Calculated properties

Calculations on GaSb: GaSb with 2 Si added, and 1 Ga and 2 Sb removed, in charge state −2, structure 9f81c2 with PBEsol yield an energy relative to the starting structure of -0.78 eV.
Calculations on MgO: MgO with 2 B, 1 C and 2 O added, and 2 Mg removed, structure d3b9c0 with r2SCAN meta-GGA yield an energy relative to the starting structure of -12.41 eV.
Calculations on Si: silicon with 2 Si removed, in charge state +1, structure 5775fd with PBEsol yield an energy relative to the starting structure of -1.22 eV.
With r2SCAN meta-GGA, we obtain for Al2O3: α-Al2O3 with 1 Al and 1 H added, in charge state +2, structure 5631b4 an energy relative to the starting structure of -0.44 eV.
Calculations on polar o-phase HfO$_2$ with 1 extra Al, 1 extra La, 1 extra O, 2 missing Hf and a net charge of −2 (model 627913) with PBEsol yield an energy relative to the starting structure of -0.52 eV.
Calculations on BN: monolayer hexagonal BN with 2 C and 1 Si added, and 1 B and 1 N removed, structure 903585 with PBEsol yield an energy relative to the starting structure of 1.36 eV.
With PBEsol, we obtain for SiO2: α-quartz with 1 Al, 1 C and 3 H added, and 2 Si removed, in charge state −1, structure d93e94 an energy relative to the starting structure of 1.32 eV.
Calculations on GaAs: GaAs with 2 N and 1 O added, and 1 As removed, in charge state +1, structure ec0346 with PBEsol yield an energy relative to the starting structure of 0.08 eV.
Calculations on GaN: GaN with 1 F, 1 N and 1 Si added, and 1 Ga removed, structure c17626 with r2SCAN meta-GGA yield an energy relative to the starting structure of -1.22 eV.
Calculations on SiC: 4H-SiC with 3 C and 1 O added, and 2 Si removed, structure 603d1a with PBEsol yield an energy relative to the starting structure of -1.37 eV.
With r2SCAN meta-GGA, we obtain for In2O3: In2O3 with 3 O removed, in charge state +2, structure b8d506 an energy relative to the starting structure of 0.12 eV.
Calculations on MoS2: monolayer MoS2 with 2 C and 1 O added, and 2 S removed, structure b1006f with PBEsol yield an energy relative to the starting structure of -0.64 eV.
With r2SCAN meta-GGA, we obtain for Ru: the Ru(0001) surface with 2 Cl and 1 Cu added, and 1 Ru removed, structure 4653f4 an energy relative to the starting structure of -0.23 eV.
With PBEsol, we obtain for AlN: AlN with 1 Ge, 1 O and 1 H added, and 1 Al and 2 N removed, structure 28b643 an energy relative to the starting structure of 0.28 eV.
With PBEsol, we obtain for Ge: the Ge(001) surface with 3 O and 1 P added, structure fdf5ee an energy relative to the starting structure of -4.64 eV.